Relaxed structures from a DFT study of the reaction O-H* + TiCl4 → O-TiCl3* + HCl (first ligand exchange) on hydroxylated rutile SnO2(110), with 4.7 terminal OH and 4.7 bridging OH per nm²

They can include metastable forms and reference structures, such as a clean host or a free molecule. Learned potentials proposed many of the starting structures, and made any amorphous part.

A slab (Cl4H24O108Sn48Ti), relaxed in r2SCAN+rVV10 with the first 90 atoms held:
185
Lattice="11.7086 0 0 4.0184 10.9974 0 0 0 32.5" pbc="T T F"
H 0.828 0.143 6.004
H 3.453 1.976 6.006
H 6.062 3.806 6
H 8.692 5.643 6.003
H 11.317 7.475 6.007
H 13.927 9.304 6.001
O 2.922 1.295 6.444
O 5.537 3.125 6.444
O 8.164 4.962 6.444
O 10.786 6.794 6.445
O 13.402 8.622 6.445
O 4.319 10.459 6.444
H 6.565 1.755 6.693
H 9.187 3.588 6.692
H 11.807 5.422 6.694
H 2.718 7.256 6.695
H 5.341 9.089 6.694
H 7.963 10.921 6.693
O 7.095 1.01 7.107
O 9.716 2.843 7.107
O 12.337 4.676 7.109
O 3.249 6.51 7.108
O 5.871 8.343 7.108
O 8.492 10.176 7.108
O 9.669 0.12 8.24
O 12.29 1.953 8.241
O 3.202 3.786 8.242
O 5.824 5.619 8.24
O 8.445 7.452 8.241
O 11.066 9.284 8.242
Sn 2.659 1.777 8.392
Sn 5.279 3.61 8.392
Sn 7.901 5.443 8.391
Sn 10.522 7.275 8.392
Sn 13.143 9.109 8.392
Sn 4.056 10.942 8.392
Sn 8.5 1.793 8.464
Sn 11.122 3.626 8.466
Sn 2.034 5.459 8.466
Sn 4.655 7.292 8.465
Sn 7.277 9.125 8.466
Sn 9.898 10.958 8.466
O 4.719 1.633 8.638
O 7.339 3.466 8.635
O 9.961 5.299 8.638
O 12.582 7.132 8.639
O 3.494 8.965 8.635
O 6.116 10.798 8.637
O 7.262 0.776 9.745
O 9.883 2.609 9.745
O 12.504 4.442 9.746
O 3.417 6.274 9.745
O 6.038 8.107 9.745
O 8.659 9.94 9.746
O 11.658 0.071 10.449
O 2.571 1.904 10.45
O 5.192 3.738 10.449
O 7.813 5.571 10.449
O 10.434 7.403 10.45
O 13.055 9.236 10.45
Sn 1.314 0.911 11.747
O 5.114 1.058 11.712
Sn 3.936 2.744 11.747
O 7.735 2.891 11.712
Sn 6.556 4.577 11.747
O 10.356 4.724 11.713
Sn 9.178 6.41 11.747
O 12.977 6.557 11.713
Sn 11.799 8.243 11.747
O 3.89 8.39 11.713
Sn 14.42 10.076 11.748
O 6.511 10.223 11.714
Sn 7.173 0.905 11.802
Sn 9.794 2.737 11.802
Sn 12.415 4.57 11.802
Sn 3.328 6.403 11.802
Sn 5.949 8.236 11.802
Sn 8.57 10.069 11.803
O 9.226 0.759 11.857
O 11.847 2.592 11.857
O 2.76 4.425 11.858
O 5.381 6.258 11.858
O 8.002 8.091 11.858
O 10.623 9.924 11.857
O 2.657 1.782 13.054
O 5.278 3.615 13.054
O 7.899 5.448 13.054
O 10.52 7.281 13.055
O 13.141 9.114 13.055
O 4.054 10.947 13.054
O 7.129 0.965 13.848
O 9.749 2.799 13.846
O 12.368 4.632 13.843
O 3.283 6.47 13.842
O 5.909 8.304 13.849
O 8.526 10.13 13.851
O 5.799 5.664 15.048
Sn 11.7 0.012 15.11
O 9.65 0.159 15.068
Sn 2.61 1.845 15.099
O 12.264 1.992 15.064
Sn 5.233 3.68 15.096
O 3.175 3.829 15.055
Sn 7.854 5.513 15.102
Sn 13.709 5.51 15.139
Sn 4.628 7.343 15.139
Sn 10.473 7.345 15.102
O 8.418 7.493 15.06
Sn 13.097 9.18 15.105
O 11.042 9.323 15.071
Sn 5.842 0.009 15.164
O 4.667 1.696 15.172
Sn 8.469 1.843 15.157
O 7.292 3.529 15.176
Sn 11.087 3.676 15.152
O 9.911 5.361 15.178
O 12.533 7.194 15.18
O 3.447 9.025 15.185
Sn 7.244 9.175 15.161
O 6.064 10.857 15.181
O 7.215 0.847 16.44
O 12.439 4.551 16.442
O 3.35 6.386 16.435
O 9.834 2.698 16.451
O 5.954 8.207 16.465
O 8.584 10.02 16.461
O 5.157 3.8 17.14
O 11.651 0.078 17.183
O 2.534 1.932 17.152
O 7.778 5.633 17.157
O 10.414 7.43 17.163
O 13.056 9.254 17.17
O 5.073 1.109 18.201
O 7.698 2.945 18.244
O 10.331 4.789 18.315
Sn 3.926 2.768 18.415
Sn 6.54 4.599 18.434
Sn 9.15 6.447 18.449
O 12.97 6.628 18.356
Sn 11.769 8.287 18.436
O 6.447 10.251 18.383
Sn 1.297 0.957 18.46
Sn 7.128 0.966 18.499
Sn 9.754 2.8 18.518
O 2.743 4.437 18.546
Sn 12.379 4.63 18.494
Sn 3.307 6.425 18.475
Sn 5.918 8.269 18.524
O 3.835 8.412 18.483
Sn 8.527 10.139 18.533
Sn 14.389 10.124 18.464
O 9.199 0.805 18.591
O 11.839 2.643 18.619
O 5.353 6.266 18.59
O 7.994 8.125 18.635
O 10.599 9.949 18.588
O 11.679 0.061 19.774
O 2.698 1.766 19.79
O 5.314 3.56 19.773
O 7.93 5.402 19.79
O 10.553 7.259 19.805
O 13.066 9.222 19.775
H 5.846 2.817 20.199
H 8.452 4.667 20.23
H 3.215 1.05 20.264
H 11.062 6.553 20.272
O 6.85 1.446 20.433
O 8.423 10.752 20.438
O 9.492 3.271 20.457
O 12.294 5.103 20.473
O 5.794 8.321 20.522
O 3.057 6.23 20.572
H 13.452 8.934 20.637
H 4.254 10.809 20.689
H 6.244 0.798 20.83
H 2.187 5.779 20.756
H 8.98 2.592 20.917
H 11.908 4.4 21.013
H 8.223 10.072 21.109
H 3.141 7.028 21.175
Ti 5.697 8.571 22.213
Cl 14.827 8.71 22.163
Cl 5.488 10.867 22.468
Cl 7.915 8.641 22.735
Cl 5.35 6.633 23.273

A slab (Cl4H24O108Sn48Ti), relaxed in r2SCAN+rVV10 with the first 90 atoms held:
185
Lattice="11.7086 0 0 4.0184 10.9974 0 0 0 32.5" pbc="T T F"
H 0.828 0.143 6.004
H 3.453 1.976 6.006
H 6.062 3.806 6
H 8.692 5.643 6.003
H 11.317 7.475 6.007
H 13.927 9.304 6.001
O 2.922 1.295 6.444
O 5.537 3.125 6.444
O 8.164 4.962 6.444
O 10.786 6.794 6.445
O 13.402 8.622 6.445
O 4.319 10.459 6.444
H 6.565 1.755 6.693
H 9.187 3.588 6.692
H 11.807 5.422 6.694
H 2.718 7.256 6.695
H 5.341 9.089 6.694
H 7.963 10.921 6.693
O 7.095 1.01 7.107
O 9.716 2.843 7.107
O 12.337 4.676 7.109
O 3.249 6.51 7.108
O 5.871 8.343 7.108
O 8.492 10.176 7.108
O 9.669 0.12 8.24
O 12.29 1.953 8.241
O 3.202 3.786 8.242
O 5.824 5.619 8.24
O 8.445 7.452 8.241
O 11.066 9.284 8.242
Sn 2.659 1.777 8.392
Sn 5.279 3.61 8.392
Sn 7.901 5.443 8.391
Sn 10.522 7.275 8.392
Sn 13.143 9.109 8.392
Sn 4.056 10.942 8.392
Sn 8.5 1.793 8.464
Sn 11.122 3.626 8.466
Sn 2.034 5.459 8.466
Sn 4.655 7.292 8.465
Sn 7.277 9.125 8.466
Sn 9.898 10.958 8.466
O 4.719 1.633 8.638
O 7.339 3.466 8.635
O 9.961 5.299 8.638
O 12.582 7.132 8.639
O 3.494 8.965 8.635
O 6.116 10.798 8.637
O 7.262 0.776 9.745
O 9.883 2.609 9.745
O 12.504 4.442 9.746
O 3.417 6.274 9.745
O 6.038 8.107 9.745
O 8.659 9.94 9.746
O 11.658 0.071 10.449
O 2.571 1.904 10.45
O 5.192 3.738 10.449
O 7.813 5.571 10.449
O 10.434 7.403 10.45
O 13.055 9.236 10.45
Sn 1.314 0.911 11.747
O 5.114 1.058 11.712
Sn 3.936 2.744 11.747
O 7.735 2.891 11.712
Sn 6.556 4.577 11.747
O 10.356 4.724 11.713
Sn 9.178 6.41 11.747
O 12.977 6.557 11.713
Sn 11.799 8.243 11.747
O 3.89 8.39 11.713
Sn 14.42 10.076 11.748
O 6.511 10.223 11.714
Sn 7.173 0.905 11.802
Sn 9.794 2.737 11.802
Sn 12.415 4.57 11.802
Sn 3.328 6.403 11.802
Sn 5.949 8.236 11.802
Sn 8.57 10.069 11.803
O 9.226 0.759 11.857
O 11.847 2.592 11.857
O 2.76 4.425 11.858
O 5.381 6.258 11.858
O 8.002 8.091 11.858
O 10.623 9.924 11.857
O 2.657 1.782 13.054
O 5.278 3.615 13.054
O 7.899 5.448 13.054
O 10.52 7.281 13.055
O 13.141 9.114 13.055
O 4.054 10.947 13.054
O 7.126 0.966 13.846
O 9.753 2.802 13.847
O 12.367 4.629 13.848
O 3.279 6.467 13.842
O 5.909 8.305 13.846
O 8.527 10.134 13.85
O 5.797 5.664 15.046
Sn 11.698 0.014 15.108
O 9.647 0.155 15.068
Sn 2.61 1.845 15.1
Sn 8.469 1.842 15.149
O 12.264 1.994 15.069
Sn 5.233 3.68 15.096
O 3.175 3.828 15.055
Sn 7.854 5.515 15.098
Sn 13.706 5.506 15.144
Sn 4.625 7.342 15.131
Sn 10.475 7.346 15.102
O 8.419 7.496 15.058
Sn 13.095 9.177 15.109
O 11.043 9.325 15.066
Sn 5.844 0.01 15.166
O 4.667 1.696 15.174
O 7.29 3.53 15.18
Sn 11.089 3.68 15.167
O 9.91 5.363 15.173
O 12.535 7.194 15.181
O 3.446 9.024 15.186
Sn 7.246 9.177 15.156
O 6.064 10.857 15.18
O 7.214 0.849 16.442
O 9.833 2.679 16.441
O 3.351 6.382 16.436
O 12.444 4.562 16.463
O 5.954 8.206 16.452
O 8.585 10.022 16.461
O 5.15 3.802 17.144
O 7.769 5.645 17.148
O 11.648 0.075 17.179
O 2.536 1.936 17.152
O 10.426 7.437 17.16
O 13.049 9.246 17.181
O 5.07 1.113 18.218
O 7.695 2.944 18.247
O 10.303 4.777 18.232
Sn 3.919 2.771 18.421
Sn 6.547 4.601 18.419
Sn 9.156 6.446 18.44
O 12.994 6.636 18.427
O 6.448 10.258 18.366
Sn 1.293 0.961 18.454
Sn 7.127 0.965 18.504
Sn 9.754 2.801 18.5
Sn 12.365 4.64 18.537
Sn 3.314 6.419 18.471
Sn 5.919 8.277 18.498
Sn 11.764 8.281 18.461
O 3.836 8.414 18.471
Sn 8.525 10.138 18.534
Sn 14.387 10.124 18.461
O 9.197 0.806 18.595
O 11.835 2.639 18.602
O 2.737 4.44 18.581
O 5.367 6.271 18.591
O 7.991 8.125 18.627
O 10.596 9.951 18.6
O 11.681 0.056 19.77
O 2.694 1.761 19.792
O 5.305 3.587 19.782
O 7.924 5.407 19.783
O 10.556 7.226 19.799
O 13.067 9.233 19.787
H 5.836 2.846 20.21
H 8.447 4.678 20.227
H 11.074 6.463 20.22
H 3.204 1.045 20.268
O 6.844 1.456 20.436
O 9.515 3.291 20.443
O 8.413 10.725 20.449
O 11.995 5.077 20.46
O 5.797 8.395 20.5
O 3.266 6.28 20.593
H 13.417 8.959 20.663
H 4.259 10.82 20.689
H 6.244 0.805 20.837
H 11.417 4.401 20.848
H 9.032 2.607 20.929
H 4.042 5.871 21.025
H 3.111 7.107 21.146
H 8.194 10.042 21.107
Ti 5.652 8.547 22.186
Cl 14.821 8.698 22.232
Cl 5.463 10.846 22.474
Cl 7.821 8.585 22.839
Cl 5.338 6.4 22.918

A slab (Cl4H24O108Sn48Ti), relaxed in r2SCAN+rVV10 with the first 90 atoms held:
185
Lattice="11.7086 0 0 4.0184 10.9974 0 0 0 32.5" pbc="T T F"
H 0.828 0.143 6.004
H 3.453 1.976 6.006
H 6.062 3.806 6
H 8.692 5.643 6.003
H 11.317 7.475 6.007
H 13.927 9.304 6.001
O 2.922 1.295 6.444
O 5.537 3.125 6.444
O 8.164 4.962 6.444
O 10.786 6.794 6.445
O 13.402 8.622 6.445
O 4.319 10.459 6.444
H 6.565 1.755 6.693
H 9.187 3.588 6.692
H 11.807 5.422 6.694
H 2.718 7.256 6.695
H 5.341 9.089 6.694
H 7.963 10.921 6.693
O 7.095 1.01 7.107
O 9.716 2.843 7.107
O 12.337 4.676 7.109
O 3.249 6.51 7.108
O 5.871 8.343 7.108
O 8.492 10.176 7.108
O 9.669 0.12 8.24
O 12.29 1.953 8.241
O 3.202 3.786 8.242
O 5.824 5.619 8.24
O 8.445 7.452 8.241
O 11.066 9.284 8.242
Sn 2.659 1.777 8.392
Sn 5.279 3.61 8.392
Sn 7.901 5.443 8.391
Sn 10.522 7.275 8.392
Sn 13.143 9.109 8.392
Sn 4.056 10.942 8.392
Sn 8.5 1.793 8.464
Sn 11.122 3.626 8.466
Sn 2.034 5.459 8.466
Sn 4.655 7.292 8.465
Sn 7.277 9.125 8.466
Sn 9.898 10.958 8.466
O 4.719 1.633 8.638
O 7.339 3.466 8.635
O 9.961 5.299 8.638
O 12.582 7.132 8.639
O 3.494 8.965 8.635
O 6.116 10.798 8.637
O 7.262 0.776 9.745
O 9.883 2.609 9.745
O 12.504 4.442 9.746
O 3.417 6.274 9.745
O 6.038 8.107 9.745
O 8.659 9.94 9.746
O 11.658 0.071 10.449
O 2.571 1.904 10.45
O 5.192 3.738 10.449
O 7.813 5.571 10.449
O 10.434 7.403 10.45
O 13.055 9.236 10.45
Sn 1.314 0.911 11.747
O 5.114 1.058 11.712
Sn 3.936 2.744 11.747
O 7.735 2.891 11.712
Sn 6.556 4.577 11.747
O 10.356 4.724 11.713
Sn 9.178 6.41 11.747
O 12.977 6.557 11.713
Sn 11.799 8.243 11.747
O 3.89 8.39 11.713
Sn 14.42 10.076 11.748
O 6.511 10.223 11.714
Sn 7.173 0.905 11.802
Sn 9.794 2.737 11.802
Sn 12.415 4.57 11.802
Sn 3.328 6.403 11.802
Sn 5.949 8.236 11.802
Sn 8.57 10.069 11.803
O 9.226 0.759 11.857
O 11.847 2.592 11.857
O 2.76 4.425 11.858
O 5.381 6.258 11.858
O 8.002 8.091 11.858
O 10.623 9.924 11.857
O 2.657 1.782 13.054
O 5.278 3.615 13.054
O 7.899 5.448 13.054
O 10.52 7.281 13.055
O 13.141 9.114 13.055
O 4.054 10.947 13.054
O 7.126 0.966 13.847
O 9.751 2.802 13.846
O 12.371 4.636 13.848
O 3.281 6.471 13.848
O 5.9 8.303 13.848
O 8.524 10.135 13.848
O 5.797 5.664 15.049
Sn 11.699 0.017 15.103
O 9.646 0.16 15.066
Sn 2.61 1.849 15.101
O 12.266 1.997 15.06
Sn 5.232 3.682 15.097
O 3.175 3.828 15.057
Sn 7.852 5.514 15.099
Sn 10.473 7.347 15.099
O 8.418 7.495 15.053
Sn 7.241 9.174 15.149
Sn 13.094 9.179 15.1
O 11.038 9.326 15.059
Sn 5.84 0.009 15.159
O 4.665 1.694 15.179
Sn 8.468 1.844 15.154
O 7.29 3.529 15.175
Sn 11.091 3.681 15.158
O 9.912 5.363 15.178
Sn 13.711 5.512 15.154
O 12.53 7.195 15.182
Sn 4.621 7.343 15.155
O 3.445 9.028 15.187
O 6.066 10.861 15.184
O 7.199 0.855 16.443
O 9.835 2.691 16.445
O 12.451 4.543 16.458
O 3.35 6.377 16.456
O 5.969 8.212 16.46
O 8.58 10.02 16.46
O 5.154 3.79 17.143
O 7.775 5.636 17.148
O 11.651 0.101 17.164
O 2.534 1.937 17.164
O 10.405 7.448 17.159
O 13.031 9.26 17.157
O 7.692 2.947 18.25
O 5.052 1.096 18.264
O 10.328 4.78 18.271
Sn 3.916 2.779 18.424
Sn 6.538 4.606 18.432
Sn 9.157 6.44 18.434
O 12.973 6.631 18.365
Sn 11.767 8.28 18.444
O 3.846 8.443 18.387
Sn 14.38 10.13 18.426
O 6.449 10.253 18.415
Sn 1.287 0.957 18.456
Sn 7.123 0.968 18.5
Sn 9.753 2.802 18.507
Sn 12.38 4.637 18.522
Sn 3.306 6.454 18.518
Sn 5.904 8.271 18.516
Sn 8.529 10.122 18.523
O 9.19 0.81 18.577
O 11.84 2.639 18.627
O 2.747 4.453 18.629
O 5.365 6.275 18.57
O 10.593 9.95 18.608
O 7.98 8.116 18.673
O 13.071 9.217 19.746
O 11.664 0.047 19.753
O 2.681 1.761 19.809
O 5.312 3.547 19.76
O 7.952 5.394 19.769
O 10.554 7.238 19.802
H 5.846 2.82 20.204
H 8.467 4.659 20.218
H 11.087 6.505 20.231
H 3.173 1.065 20.303
O 6.87 1.448 20.442
O 9.507 3.277 20.45
O 12.168 5.137 20.467
O 8.372 10.585 20.488
O 3.298 6.662 20.568
O 5.631 8.296 20.55
H 13.455 8.995 20.631
H 4.035 10.61 20.642
H 6.303 0.788 20.866
H 9.013 2.59 20.921
H 11.715 4.448 20.973
H 2.587 6.123 20.951
H 6.294 8.828 21.011
H 8.49 9.858 21.109
Cl 5.822 5.539 22.079
Ti 4.539 7.363 22.128
Cl 14.851 9.427 22.07
Cl 5.938 8.515 23.473
Cl 3.067 6.539 23.577

A slab (Cl4H24O108Sn48Ti), relaxed in r2SCAN+rVV10 with the first 90 atoms held:
185
Lattice="11.7086 0 0 4.0184 10.9974 0 0 0 32.5" pbc="T T F"
H 0.828 0.143 6.003
H 3.453 1.976 6.006
H 6.062 3.806 6
H 8.692 5.643 6.003
H 11.317 7.475 6.007
H 13.927 9.304 6.001
O 2.922 1.295 6.444
O 5.537 3.125 6.444
O 8.164 4.962 6.444
O 10.786 6.794 6.445
O 13.402 8.622 6.445
O 4.319 10.459 6.444
H 6.565 1.755 6.693
H 9.187 3.588 6.692
H 11.807 5.422 6.694
H 2.718 7.256 6.695
H 5.341 9.089 6.694
H 7.963 10.921 6.693
O 7.095 1.01 7.107
O 9.716 2.843 7.107
O 12.337 4.676 7.109
O 3.249 6.51 7.108
O 5.871 8.343 7.108
O 8.492 10.176 7.108
O 9.669 0.12 8.24
O 12.29 1.953 8.241
O 3.202 3.786 8.242
O 5.824 5.618 8.24
O 8.445 7.452 8.241
O 11.066 9.284 8.242
Sn 2.659 1.777 8.392
Sn 5.279 3.61 8.392
Sn 7.901 5.443 8.391
Sn 10.522 7.275 8.392
Sn 13.143 9.109 8.392
Sn 4.056 10.942 8.392
Sn 8.5 1.793 8.464
Sn 11.122 3.626 8.466
Sn 2.034 5.459 8.466
Sn 4.655 7.292 8.465
Sn 7.277 9.125 8.466
Sn 9.898 10.958 8.466
O 4.719 1.633 8.638
O 7.339 3.466 8.635
O 9.961 5.299 8.638
O 12.582 7.132 8.638
O 3.494 8.965 8.635
O 6.116 10.798 8.637
O 7.262 0.776 9.745
O 9.883 2.609 9.745
O 12.504 4.442 9.746
O 3.417 6.274 9.746
O 6.038 8.107 9.745
O 8.659 9.94 9.746
O 11.658 0.071 10.449
O 5.192 3.738 10.449
O 7.813 5.57 10.449
O 2.571 1.904 10.45
O 10.434 7.403 10.45
O 13.056 9.236 10.45
Sn 1.314 0.911 11.747
O 5.114 1.058 11.712
Sn 3.936 2.744 11.747
O 7.735 2.891 11.712
Sn 6.556 4.577 11.747
O 10.356 4.724 11.713
Sn 9.178 6.41 11.747
O 12.977 6.557 11.713
Sn 11.799 8.243 11.747
O 3.89 8.39 11.713
Sn 14.42 10.076 11.748
O 6.511 10.223 11.714
Sn 7.173 0.904 11.802
Sn 9.794 2.737 11.802
Sn 12.415 4.57 11.802
Sn 3.328 6.403 11.802
Sn 5.949 8.236 11.802
Sn 8.57 10.069 11.802
O 9.226 0.759 11.857
O 11.847 2.592 11.857
O 2.76 4.425 11.858
O 5.381 6.258 11.858
O 8.002 8.091 11.858
O 10.623 9.924 11.857
O 2.657 1.782 13.054
O 5.278 3.615 13.054
O 7.899 5.448 13.054
O 10.52 7.28 13.054
O 13.141 9.114 13.054
O 4.054 10.947 13.054
O 7.124 0.969 13.847
O 9.748 2.805 13.846
O 12.365 4.636 13.845
O 3.283 6.474 13.846
O 5.902 8.307 13.849
O 8.523 10.136 13.852
O 5.798 5.665 15.049
O 8.418 7.496 15.044
Sn 11.699 0.016 15.106
O 9.647 0.161 15.055
Sn 2.609 1.849 15.102
O 12.266 1.994 15.053
Sn 5.229 3.683 15.096
O 3.174 3.829 15.051
Sn 7.853 5.516 15.1
Sn 13.707 5.511 15.143
Sn 10.471 7.348 15.1
Sn 13.093 9.182 15.098
O 11.037 9.328 15.056
Sn 5.841 0.011 15.162
O 4.665 1.696 15.176
Sn 8.467 1.843 15.151
O 7.289 3.531 15.184
Sn 11.089 3.677 15.158
O 9.911 5.362 15.181
O 12.529 7.196 15.181
Sn 4.629 7.347 15.155
O 3.446 9.029 15.189
Sn 7.243 9.174 15.157
O 6.065 10.86 15.195
O 7.211 0.848 16.444
O 9.836 2.676 16.446
O 12.455 4.526 16.449
O 3.353 6.369 16.438
O 5.981 8.205 16.467
O 8.583 10.024 16.467
O 5.142 3.797 17.144
O 11.636 0.118 17.171
O 2.532 1.944 17.164
O 7.771 5.65 17.152
O 10.385 7.467 17.155
O 13.028 9.28 17.155
O 5.062 1.12 18.221
O 7.695 2.949 18.241
O 10.305 4.778 18.252
O 12.941 6.619 18.279
O 3.872 8.461 18.334
Sn 3.911 2.788 18.435
Sn 6.533 4.61 18.417
Sn 9.152 6.448 18.446
Sn 11.768 8.285 18.432
Sn 14.385 10.12 18.435
O 6.444 10.25 18.442
Sn 1.286 0.963 18.456
Sn 7.12 0.978 18.501
Sn 9.751 2.798 18.505
Sn 12.364 4.643 18.512
Sn 3.282 6.461 18.48
Sn 5.919 8.267 18.54
Sn 8.532 10.145 18.53
O 9.189 0.792 18.626
O 11.831 2.642 18.63
O 5.35 6.269 18.568
O 10.61 9.958 18.628
O 2.737 4.463 18.652
O 7.984 8.134 18.672
O 11.674 0.04 19.774
O 2.685 1.761 19.805
O 5.315 3.577 19.781
O 7.922 5.398 19.781
O 10.57 7.23 19.785
O 13.166 9.082 19.796
H 5.852 2.835 20.202
H 8.446 4.662 20.214
H 11.099 6.48 20.206
H 13.686 8.354 20.231
H 3.206 1.045 20.264
O 6.848 1.467 20.438
O 9.498 3.286 20.448
O 3.118 6.991 20.43
O 12.082 5.12 20.452
O 8.432 10.751 20.451
O 5.598 8.178 20.599
H 4.33 10.661 20.616
H 4.727 7.705 20.66
H 6.239 0.82 20.831
H 8.991 2.607 20.914
H 11.537 4.447 20.887
H 2.831 6.281 21.019
H 8.321 10.021 21.077
Cl 8.294 7.95 21.977
Cl 5.3 10.435 22.446
Ti 6.188 8.322 22.583
Cl 4.99 6.5 22.964
Cl 6.68 8.678 24.718

A slab (H24O108Sn48), relaxed in r2SCAN+rVV10 with the first 90 atoms held:
180
Lattice="11.7086 0 0 4.0184 10.9974 0 0 0 32.5" pbc="T T F"
H 0.828 0.143 6.003
H 3.453 1.976 6.006
H 6.062 3.806 6
H 8.692 5.643 6.003
H 11.317 7.475 6.007
H 13.927 9.304 6.001
O 2.922 1.295 6.444
O 5.537 3.125 6.444
O 8.164 4.962 6.444
O 10.786 6.794 6.445
O 13.402 8.622 6.445
O 4.319 10.459 6.444
H 6.565 1.755 6.693
H 9.187 3.588 6.692
H 11.807 5.422 6.694
H 2.718 7.256 6.695
H 5.341 9.089 6.694
H 7.963 10.921 6.693
O 7.095 1.01 7.107
O 9.716 2.843 7.107
O 12.337 4.676 7.109
O 3.249 6.51 7.108
O 5.871 8.343 7.108
O 8.492 10.176 7.108
O 9.669 0.12 8.24
O 12.29 1.953 8.241
O 3.202 3.786 8.242
O 5.824 5.618 8.24
O 8.445 7.452 8.241
O 11.066 9.284 8.242
Sn 2.659 1.777 8.392
Sn 5.279 3.61 8.392
Sn 7.901 5.443 8.391
Sn 10.522 7.275 8.392
Sn 13.143 9.109 8.392
Sn 4.056 10.942 8.392
Sn 8.5 1.793 8.464
Sn 11.122 3.626 8.466
Sn 2.034 5.459 8.466
Sn 4.655 7.292 8.465
Sn 7.277 9.125 8.466
Sn 9.898 10.958 8.466
O 4.719 1.633 8.638
O 7.339 3.466 8.635
O 9.961 5.299 8.638
O 12.582 7.132 8.638
O 3.494 8.965 8.635
O 6.116 10.798 8.637
O 7.262 0.776 9.745
O 9.883 2.609 9.745
O 12.504 4.442 9.746
O 3.417 6.274 9.746
O 6.038 8.107 9.745
O 8.659 9.94 9.746
O 11.658 0.071 10.449
O 5.192 3.738 10.449
O 7.813 5.57 10.449
O 2.571 1.904 10.45
O 10.434 7.403 10.45
O 13.056 9.236 10.45
Sn 1.314 0.911 11.747
O 5.114 1.058 11.712
Sn 3.936 2.744 11.747
O 7.735 2.891 11.712
Sn 6.556 4.577 11.747
O 10.356 4.724 11.713
Sn 9.178 6.41 11.747
O 12.977 6.557 11.713
Sn 11.799 8.243 11.747
O 3.89 8.39 11.713
Sn 14.42 10.076 11.748
O 6.511 10.223 11.714
Sn 7.173 0.904 11.802
Sn 9.794 2.737 11.802
Sn 12.415 4.57 11.802
Sn 3.328 6.403 11.802
Sn 5.949 8.236 11.802
Sn 8.57 10.069 11.802
O 9.226 0.759 11.857
O 11.847 2.592 11.857
O 2.76 4.425 11.858
O 5.381 6.258 11.858
O 8.002 8.091 11.858
O 10.623 9.924 11.857
O 2.657 1.782 13.054
O 5.278 3.615 13.054
O 7.899 5.448 13.054
O 10.52 7.28 13.054
O 13.141 9.114 13.054
O 4.054 10.947 13.054
O 7.122 0.977 13.846
O 12.354 4.642 13.841
O 3.286 6.47 13.835
O 9.74 2.81 13.85
O 5.918 8.303 13.851
O 8.525 10.124 13.851
O 9.639 0.166 15.036
O 12.262 2.005 15.032
O 5.797 5.66 15.048
Sn 5.845 0.01 15.147
Sn 11.697 0.018 15.1
Sn 2.601 1.844 15.112
Sn 5.228 3.68 15.097
O 3.17 3.828 15.052
Sn 7.851 5.514 15.102
Sn 13.705 5.508 15.115
Sn 4.635 7.35 15.132
Sn 10.474 7.351 15.099
O 8.419 7.493 15.068
Sn 13.103 9.188 15.112
O 11.05 9.326 15.069
O 4.661 1.697 15.194
Sn 8.467 1.845 15.161
O 7.286 3.529 15.187
Sn 11.083 3.675 15.155
O 9.911 5.364 15.191
O 12.538 7.199 15.194
O 3.446 9.021 15.17
Sn 7.24 9.175 15.184
O 6.068 10.858 15.166
O 7.205 0.853 16.445
O 12.444 4.554 16.442
O 3.359 6.356 16.406
O 8.623 10.008 16.449
O 9.827 2.706 16.465
O 5.956 8.179 16.483
O 11.618 0.12 17.121
O 2.488 1.953 17.171
O 5.138 3.806 17.152
O 7.77 5.624 17.16
O 10.421 7.441 17.162
O 13.067 9.3 17.188
O 6.479 10.273 18.232
O 5.067 1.107 18.252
O 7.685 2.954 18.27
O 10.331 4.801 18.346
Sn 3.897 2.758 18.411
Sn 6.525 4.609 18.439
Sn 3.308 6.432 18.413
Sn 9.145 6.457 18.44
O 12.971 6.632 18.363
Sn 11.779 8.312 18.417
O 3.809 8.388 18.425
Sn 1.249 0.916 18.501
Sn 7.122 0.975 18.503
Sn 9.753 2.8 18.532
Sn 12.379 4.632 18.488
Sn 8.518 10.129 18.507
Sn 14.435 10.165 18.504
O 9.175 0.813 18.637
O 2.75 4.459 18.607
O 7.991 8.115 18.629
Sn 5.899 8.315 18.571
O 10.597 9.962 18.637
O 11.83 2.664 18.661
O 5.338 6.269 18.687
O 2.702 1.752 19.807
O 5.288 3.564 19.791
O 7.928 5.402 19.797
O 10.559 7.273 19.798
O 13.092 9.159 19.83
O 4.076 10.918 19.759
H 3.227 1.007 20.222
H 5.815 2.815 20.203
H 8.456 4.653 20.21
H 11.071 6.562 20.246
H 13.547 8.523 20.4
O 6.836 1.446 20.455
O 9.458 3.276 20.475
O 12.339 5.132 20.489
O 5.835 8.584 20.542
O 8.262 10.587 20.458
O 2.856 6.516 20.597
H 13.783 5.884 20.743
H 5.217 9.326 20.657
H 6.3 0.762 20.881
H 8.915 2.592 20.893
H 7.692 9.904 20.851
H 11.977 4.422 21.034
H 3.594 6.278 21.174
